Computed values

When a Ga atom (bonded to 5 O; 3.68 Å from the defect) at interstitial H (charge +1; as a hydroxyl; nearest metals Zn at 2.3 Å, In at 2.6 Å, Ga at 2.6 Å, Zn at 2.7 Å and In at 3.0 Å) in a-InGaZnO4 (cooling rate 270 K/ps) is calculated with DFT (r2SCAN) (remark: not checked against measurements; a learned potential made the glass; without the cell's charged background, about 0.2 eV higher per unit of positive charge; with the core hole its sign may differ), the initial-state Ga 1s core-level shift (CLS) from the mean Ga binding energy in the defect-free film is -0.18 eV and the Ga 1s binding energy shift in the initial-state approximation, relative to the same atom without the defect is -0.07 eV.